According to r2SCAN+U, K3Cr2O4F4 (C2) has a largest atom-resolved magnetic moment of 2.38 μB, a magnetization of 0.15 T and an E(lowest non-FM order) − E(FM) of 0.0 meV per magnetic atom. According to r2SCAN, Na2Mn2OSe2 (I4/mmm) has a largest atom-resolved magnetic moment of 3.97 μB, a magnetization of 0.00 T and an E(lowest non-FM order) − E(FM) of -135 meV per magnetic atom. According to r2SCAN, LiTcRu2Si2 (I4/mmm) has a largest atom-resolved magnetic moment of 0.98 μB, a magnetization of 0.16 T, an absolute value of the spin polarization at EF of 26 % and an E(lowest non-FM order) − E(FM) of 14.5 meV per magnetic atom. At the r2SCAN+U+rVV10 level, LiCoVO4 (Imma) shows a largest atom-resolved magnetic moment of 2.59 μB, a magnetization of 0.00 T and an E(lowest non-FM order) − E(FM) of -4 meV per magnetic atom. At the r2SCAN level, ReCl2 (R-3m) shows a largest atom-resolved magnetic moment of 0.69 μB, a magnetization of 0.22 T, an absolute value of the spin polarization at EF of 100 % and an E(lowest non-FM order) − E(FM) of 16 meV per magnetic atom. At the r2SCAN level, ZrFeSi (Pnma) shows a largest atom-resolved magnetic moment of 2.35 μB, a magnetization of 0.51 T, an absolute value of the spin polarization at EF of 45 % and an E(lowest non-FM order) − E(FM) of 26 meV per magnetic atom. At the r2SCAN+U+rVV10 level, LaCoSc4I8 (P4/m) shows a largest atom-resolved magnetic moment of 1.54 μB and a magnetization of 0.00 T. At the HSE06 level, CoMnFe2O6 (R3) shows a largest atom-resolved magnetic moment of 3.94 μB, a magnetization of 0.00 T and an E(lowest non-FM order) − E(FM) of -111 meV per magnetic atom. According to PBEsol, Mg9Ni4Al2O16 (P4/mmm) has a largest atom-resolved magnetic moment of 1.27 μB and a magnetization of 0.00 T. At the r2SCAN level, Fe2V2O7 (P-1) shows a largest atom-resolved magnetic moment of 3.68 μB, a magnetization of 0.83 T, an absolute value of the spin polarization at EF of 100 % and an E(lowest non-FM order) − E(FM) of -25 meV per magnetic atom. According to r2SCAN+rVV10, Mn2PtAl2 (C2/m) has a largest atom-resolved magnetic moment of 3.44 μB, a magnetization of 0.00 T, an absolute value of the spin polarization at EF of 0.0 % and an E(lowest non-FM order) − E(FM) of -87.2 meV per magnetic atom. According to r2SCAN+U, AgFe2F7 (Cmc2_1) has a largest atom-resolved magnetic moment of 4.08 μB, a magnetization of 0.00 T and an E(lowest non-FM order) − E(FM) of -128 meV per magnetic atom. According to r2SCANh, Rb2CuFeCl6 (I4/mmm) has a largest atom-resolved magnetic moment of 3.99 μB, a magnetization of 0.00 T and an E(lowest non-FM order) − E(FM) of -56 meV per magnetic atom. At the r2SCAN level, ThMnAsN (P4/nmm) shows a largest atom-resolved magnetic moment of 3.89 μB, a magnetization of 0.00 T and an E(lowest non-FM order) − E(FM) of -473 meV per magnetic atom. According to r2SCAN+U, Co2OCl2 (Fddd) has a largest atom-resolved magnetic moment of 2.51 μB, a magnetization of 0.00 T and an E(lowest non-FM order) − E(FM) of -48.5 meV per magnetic atom. At the r2SCAN level, TlBa2CuO5 (P4/mmm) shows a largest atom-resolved magnetic moment of 0.21 μB, a magnetization of 0.03 T, an absolute value of the spin polarization at EF of 71 % and an E(lowest non-FM order) − E(FM) of 1 meV per magnetic atom. According to r2SCAN+U+rVV10, Mn2CrBr2Cl4 (P2_1/c) has a largest atom-resolved magnetic moment of 4.43 μB, a magnetization of 0.00 T and an E(lowest non-FM order) − E(FM) of -17.9 meV per magnetic atom. At the r2SCAN+U level, GaCrCl3 (Cc) shows a largest atom-resolved magnetic moment of 3.47 μB, a magnetization of 0.38 T and an E(lowest non-FM order) − E(FM) of 5.8 meV per magnetic atom. According to r2SCAN, Na3Mn2NiP3 (Cmme) has a largest atom-resolved magnetic moment of 3.46 μB, a magnetization of 0.00 T, an absolute value of the spin polarization at EF of 0.0 % and an E(lowest non-FM order) − E(FM) of -270 meV per magnetic atom. According to r2SCAN, Zn3W5N8 (R3m) has a largest atom-resolved magnetic moment of 1.07 μB, a magnetization of 0.15 T, an absolute value of the spin polarization at EF of 28 % and an E(lowest non-FM order) − E(FM) of 9 meV per magnetic atom. At the r2SCAN+U level, Ba6Mo2Tc3O18 (R-3m) (remark: the magnetic order is undecided) shows a largest atom-resolved magnetic moment of 1.54 μB and a magnetization of 0.09 T. At the r2SCAN level, ordered K0.5Li0.5OsO3 (R3) shows a largest atom-resolved magnetic moment of 0.61 μB, a magnetization of 0.00 T and an E(lowest non-FM order) − E(FM) of -38 meV per magnetic atom. At the r2SCAN+rVV10 level, RbRhTe3 (P6_3/mmc) shows a largest atom-resolved magnetic moment of 0.16 μB, a magnetization of 0.04 T, an absolute value of the spin polarization at EF of 41 % and an E(lowest non-FM order) − E(FM) of 15 meV per magnetic atom. At the r2SCAN+U level, PbMnFe4O8 (P31m) shows a largest atom-resolved magnetic moment of 4.18 μB. At the r2SCAN level, CeNb2O6 (Cmmm) (remark: the magnetic order is undecided) shows a largest atom-resolved magnetic moment of 0.90 μB, a magnetization of 0.03 T, an absolute value of the spin polarization at EF of 23 % and an E(lowest non-FM order) − E(FM) of 2 meV per magnetic atom. According to r2SCAN, BaSrTaMoO6 (P6_3/mmc) has a largest atom-resolved magnetic moment of 1.20 μB, a magnetization of 0.00 T and an E(lowest non-FM order) − E(FM) of -89 meV per magnetic atom. At the r2SCAN+U level, Li2WCl6 (P-1) (remark: the magnetic order is undecided) shows a largest atom-resolved magnetic moment of 1.27 μB, a magnetization of 0.11 T and an E(lowest non-FM order) − E(FM) of 0.0 meV per magnetic atom. According to r2SCAN+U+rVV10, Fe2TiCl6 (C2/m) (remark: the magnetic order is undecided) has a largest atom-resolved magnetic moment of 3.59 μB and a magnetization of 0.00 T. According to r2SCAN+U, KCoO2 (P3_221) has a largest atom-resolved magnetic moment of 2.67 μB, a magnetization of 0.00 T and an E(lowest non-FM order) − E(FM) of -255 meV per magnetic atom. According to r2SCAN, MgCr2S4 (Fd-3m) has a largest atom-resolved magnetic moment of 2.80 μB and a magnetization of 0.53 T. According to r2SCAN, EuAu2Al2 (P4/nmm) has a largest atom-resolved magnetic moment of 6.82 μB, a magnetization of 0.00 T, an absolute value of the spin polarization at EF of 0.0 % and an E(lowest non-FM order) − E(FM) of -11 meV per magnetic atom. At the r2SCAN level, LiIrF6 (R-3) (remark: the magnetic order is undecided) shows a largest atom-resolved magnetic moment of 0.90 μB, a magnetization of 0.00 T and an E(lowest non-FM order) − E(FM) of -1 meV per magnetic atom.